First-principles data

formula, space group, system, method, vacuum work function [eV]
HoPt5Si (holmium platinum silicide), P4/mmm, (111) slab, r²SCAN, 4.66